Task: estimate the vdW-DF-C09 result for Lu2AlGaB8 (Amm2) (remark: doubtful: it includes the strain energy of another functional's geometry).
Answer: alloy formation enthalpy from the Cmmm parent compounds LuAlB4 and LuGaB4 1.772 meV atom⁻¹